DFT results

According to r²SCAN, BLa2N3Zn2 in Imm2 has a formation energy per atom of -1.10 eV atom⁻¹.